{"compound": "peroxide defect formed by hole self-trapping (charge state +2) in amorphous In-Ga-Zn-O (In:Ga:Zn = 5:1:3)", "system": "on atoms within a few Å of an O site at the top of the valence band, originally bonded to Zn at 1.90 Å, Zn at 1.94 Å, Zn at 1.95 Å, In at 2.64 Å", "method": "DD-PBE0", "remark": "a learned potential made the glass; not checked against measurements, and a related check on crystals missed; a single hole may be bound too weakly; one site in one model", "effective two-electron correlation energy (U_eff) [eV]": -0.44}
{"compound": "a-In–Ga–Zn–O with cation ratio In:Ga:Zn = 1:3:6", "system": "O atom (bonded to 2 Ga and 2 Zn; 3.25 Å from the defect) at an O vacancy holding two H (charge +2; as one H on metal and a hydroxyl; the missing O was bonded to 1 In, 1 Ga and 2 Zn; nearest metals Ga at 1.9 Å, Zn at 2.0 Å, Zn at 2.2 Å, In at 3.1 Å and Ga at 3.5 Å)", "method": "r2SCAN", "remark": "such values missed their lab check; a learned potential made the glass", "C_Q(¹⁷O) [MHz]": 2.74, "electric field gradient asymmetry parameter": 0.30}
{"compound": "pair of neutral B and Zn atoms in vacuum", "system": "lowest electronic state found, relative to the separate atoms", "method": "scalar-relativistic ωB97M-V", "remark": "not checked against measurements", "interaction energy at a separation of 1.4 Å [eV]": 4.797, "interaction energy at a separation of 1.5 Å [eV]": 3.082, "interaction energy at a separation of 1.6 Å [eV]": 1.779, "interaction energy at a separation of 1.8 Å [eV]": 0.383, "interaction energy at a separation of 2 Å [eV]": -0.138}
{"compound": "diamond cubic Si", "space_group": "Fd-3m", "system": "In on Si's site, charge 0, spin 1/2, about Cs symmetry, nucleus: Si with 4 Si at 2.35 to 2.36 Å, 3.71 Å from the atom with the most spin, mean of 2 alike", "method": "DD-PBE0 on HSE06 geometries", "remark": "the cell is far too small for this state", "spin density integrated over the atom's Voronoi cell [electrons]": 0.024}
{"compound": "gas-phase DEA reaction TiCl(NH2)2 + e⁻ → Ti(NH2)2 + Cl⁻", "method": "B2GP-PLYP-D3(BJ)//ωB97X-D3(BJ)", "remark": "not checked against measurements", "0 K thermochemical threshold energy [eV]": 1.55}
{"compound": "underdense amorphous InGaZnO4 of density 4.75 g/cm³", "system": "O atom (neighbours Zn at 1.97 Å (which has 3 O), Zn at 2.11 Å (3 O), In at 2.15 Å (5 O), In at 2.16 Å (5 O); 2.72 Å from the defect) at an O vacancy holding one H (charge +1; as H on metal; the missing O was bonded to 1 In and 3 Zn; nearest metals Zn at 1.9 Å, In at 1.9 Å, Zn at 2.0 Å, Zn at 3.1 Å and Zn at 3.2 Å)", "method": "LAK ΔSCF on r2SCAN geometries", "remark": "not checked against measurements; a learned potential made the glass; without the cell's charged background, about 0.2 eV higher per unit of positive charge", "O 1s chemical shift in binding energy, referenced to the average of all O sites in the defect-free film [eV]": 0.04}
{"compound": "the aqueous cleavage of the Ge-Ge bond of Ge(GeH3)2(OH)-GeH3 (a cluster model of germanium) by OH⁻", "system": "3 further explicit waters, etchant at 1 mol/L, associative path", "method": "ωB97M-V/C-PCM//B3LYP-D4", "remark": "this method missed its lab check", "Gibbs energy ΔG of the post-reactive complex relative to the reactants at infinite separation (25 °C) [kJ/mol]": 18.7}
{"compound": "interstitial C at the coincidence interface of tetragonal MoSi2(110) with Ti-terminated TiN(111)", "system": "one solute atom per 0.71 nm², matched at 4:9 surface cells, rotated by 0.1°, TiN strained by 0.9% and 0.6%", "method": "PBEsol", "remark": "the same calculation in r2SCAN missed its lab check; an idealized interface, with no sites tried inside the TiN; the conductor would break within itself first", "Δ(2γ_int) per solute atom in the Rice-Wang model, solute on the MoSi2 fracture surface (negative = embrittling) [eV]": -0.34}
{"compound": "amorphous In-Ga-Zn oxide (In:Ga:Zn = 3:1:2)", "system": "In atom (neighbours O at 2.05, 2.06, 2.10 and 2.15 Å; nearest metal Zn at 3.22 Å; 5.03 Å from the defect) at an O vacancy (charge +1; the missing O was bonded to 2 In and 1 Ga; nearest metals In at 1.9 Å, In at 2.1 Å, Ga at 2.3 Å, In at 3.3 Å and In at 3.7 Å)", "method": "HSE06 on r2SCAN geometries", "remark": "a learned potential made the glass; it may ionize in a larger cell; this form is never the stable one in HSE06", "s-like net spin within the atom's PAW radius [electrons]": 0.002, "p-electron spin moment of the atom within its PAW sphere [electrons]": 0.001, "net spin of d character in the atom's projector augmented-wave sphere [electrons]": 0.000}
{"compound": "gas-phase reaction GeCl(NH2)2⁻ → GeCl(NH2) + NH2⁻", "method": "ωB97M-V//ωB97X-D3(BJ)", "remark": "not checked against measurements", "ΔE of dissociation at 0 K [eV]": 3.20}
{"compound": "reaction Ti(CH3CH(CH3)O)2* + H* → Ti(CH3CH(CH3)O)* + CH3CH(CH3)OH* on Si-terminated C54-TiSi2(111)", "method": "r2SCAN+rVV10//rev-vdW-DF2", "remark": "this method puts whole depositions too far uphill", "reaction energy with each species adsorbed separately [eV]": 0.97}
{"compound": "Al3Sc", "space_group": "Pm-3m", "system": "free-standing 1.18 nm thick (111) film, 5 atomic layers, with 3.5 Cl atoms/nm² adsorbed in an ordered layer on the top face", "method": "r2SCAN", "density of states at the Fermi energy per conductor atom [states/(eV atom)]": 0.412}